Calculated properties

## Zn4HfGeO8 in #12
HSE06 results
computed minimum vertical band gap: 3.572 eV

## Hf2Se3 in #12, on the lattice of Hf2S3
r2SCAN results
⟨dNN⟩: 2.554 Å
Se-site bond length averaged over the 4 nearest neighbours: 2.611 Å

## CrPt4RhP in #123
PBEsol+DMFT results
computed band gap: 0.0 eV

## MgC2 (magnesium dicarbide) in #136, -1.5% biaxial strain in the (100) plane
HLE17 results
conduction-band effective mass: 0.50 mₑ

## BiGaO3 in #99
r2SCAN+D3(BJ) results
V/N: 13 Å³ per atom

## LaCoAl6 in P4/mmm
PBEsol results
V/N: 18 Å³ per atom

## Nb4Ag in #69
BLYP results
DOS near EF (about ±0.2 eV): 0.868 states/eV per atom

## FeNi9Cu2 in #123, -2.4% uniaxial strain along [001]
EAM (force field) results
energy relative to the unstrained structure: 2.197 meV atom⁻¹
σ (uniaxial, tension positive): -2.505 GPa

## ordered PtTaS0.5Se3.5 in #156
PET-OMAD-S (machine-learned potential) results
remark: doubtful: it includes the strain energy of another functional's geometry
formation energy: -0.6 eV per atom

## Ga3In4As4Sb3 in #160
PBEsol results
V/N: 28 Å³ per atom

## YAl in #63
PBEsol results
compression modulus: 62 GPa

## CaCu4Sb12 in #204
r2SCAN results
DOS near EF (about ±0.4 eV): 0.394 states/eV per atom

## Na2Sc2SbCl5 in #139, at 1 GPa
r2SCAN+D3(BJ) results
lattice parameter a: 5.481 Å
lattice parameter c: 16.29 Å
mass density: 2.951 g/cm³
⟨dNN⟩: 2.608 Å
Sc-site bond length averaged over the 6 nearest neighbours: 2.654 Å

## TaV3Ir2Co4 in Pmc21
PBEsol results
remark: doubtful: the cells may differ in a second way, such as a distortion that only some of them made, so their differences needn't come from the stated change
relative energy vs. Amm2 ordering: -14.96 meV atom⁻¹

## B2 TiCo
SevenNet-0 (machine-learned potential) results
V/N: 13 Å³ per atom

## Li2C2N2SeS in P1, P1 order with 67% unlike pairs
r2SCANh results
remark: doubtful: it includes the strain energy of another functional's geometry
relative energy vs. Pm ordering: -0.410 meV atom⁻¹